DFT results

| crystal | symmetry | functional | magnetic moment per atom [μB per atom] |
|---|---|---|---|
| NaCuMnSe2 | P3m1, No. 156 | vdW-DF-C09 | 1.0 |